Calculated properties

* α-cristobalite SiO₂(101) slab bearing 4.9 single silanols (≡Si-OH) per square nanometer of surface, band of the bend of OH bonded to Hf and Si (one mode per cell) at the reacting site after the step Hf-O-H* + GaMe3 → Hf-O-GaMe2* + CH4 (earlier: HfCl4 binds at O-H and loses Cl as HCl, then H2O replaces the grafted group's Cl with OH, releasing HCl (three times)), 1.6 nm² cell: r2SCAN+rVV10 (remark: not checked against measurements; the product may have lower forms) IR intensity per cell from the dynamic dipole normal to the surface 16 km/mol
* otherwise H-passivated Si(001)-(2×1) surface, band of the wag of SiH2 bonded to two Si (mixed with the twist of SiH2 bonded to two Si; one mode per cell) at the reacting site after the step Si2H6(g) → Si2H5* + H* (at the two atoms of one dimer (bare Si and bare Si)), 2.4 nm² cell: r2SCAN+rVV10 (remark: not checked against measurements; the product may have lower forms) IR intensity per cell from the dynamic dipole normal to the surface 42 km/mol
* amorphous Al₂O₃ surface carrying 7.2 × 10¹⁴ OH/cm², band of the O-H stretch of hydrogen-bonded OH bonded to two Al (the higher in wavenumber of 2 such; one mode per cell) at the reacting site before the step O-H* + HfCl4 → O-HfCl3* + HCl, 1.1 nm² cell: r2SCAN+rVV10 (remark: not checked against measurements; one small patch, and a learned potential made the glass; other bonds also changed, which the equation doesn't show) IR intensity per cell from the dynamic dipole normal to the surface 72 km/mol
* amorphous InGaZnO4 with 6.9 OH per nm², band of the Ga-O stretch of O bonded to Ga and Si (the higher in wavenumber of 2 such; one mode per cell) at the reacting site after the step O-H* + O-Si(SiCl3)Cl2* → (O)2Si(SiCl3)Cl* + HCl (earlier: Si2Cl6 binds at O-H and loses Cl as HCl; SiCl3 = trichlorosilyl), 1.2 nm² cell: GGA-PBEsol (remark: not checked against measurements; one small patch, and a learned potential made the glass; another conformer than in r2SCAN+rVV10; a dipole slope is far from the other methods'; the product may have lower forms; rough, from few k-points) absolute IR intensity A per cell (E ∥ surface, both directions summed) 21 km/mol